Calculated properties

Q: What does r2SCAN + spin-orbit coupling give for electrons in In8As7P [F-43m] (remark: The undoped crystal's own electrons and holes change the coefficient by 10 μV/K or more up to 10¹⁸ per cm³ at 600 K and up to 10¹⁸ at 900 K, and the second set's often at heavier doping and lower temperature too. Those values hang on the gap, and on giving electrons and holes the same relaxation time. r2SCAN usually makes a gap too narrow. HSE06 gives these bands a gap of 0.47 eV)?
A: The (S²σ/τ)_max at T = 300 K is 0.46 ×10¹⁰ W/(m K² s), the (S²σ/τ)_max at T = 600 K is 1.5 ×10¹⁰ W/(m K² s) and the (S²σ/τ)_max at T = 900 K is 3.2 ×10¹⁰ W/(m K² s).